Simulation summary

| crystal | symmetry | theory | elongation ratio of the Wulff shape | equilibrium morphology flatness | surface area fraction of the dominant form on the equilibrium crystal shape [%] | area-weighted mean surface energy from the Wulff construction [J m⁻²] | formation energy of a 5 nm nanoparticle [eV/atom] | Wulff shape sphericity Ψ |
|---|---|---|---|---|---|---|---|---|
| hexagonal Y5Hg3 | P6_3/mcm, hexagonal | r2SCAN+rVV10 | 1 | 1.19 | 21 | 1.149 | -0.212 | 0.98 |